DFT results

| Compound | Symmetry | Case | Method | κL along a in a single 100 nm grain [W m-1 K-1] | Lattice thermal conductivity along the b axis within a single 100 nm grain [W m-1 K-1] | κL along c in a single 100 nm grain [W m-1 K-1] |
|---|---|---|---|---|---|---|
| MgHgSi2As4 | I-4, no. 82 | 300 K | r2SCAN | 2.1 | 2.1 | 1.6 |
| Nd3UO6Cl3 | P6_3/m, no. 176 | 300 K | r2SCAN | 0.88 | 0.88 | 2.1 |
| Ca2SiF8 | C2/m, no. 12 | 600 K | r2SCAN | 1.9 | 1.6 | 2.5 |
| CaMn2O4-type Mn3O4 | - | 600 K | r2SCAN+U | 2.3 | 2.0 | 2.4 |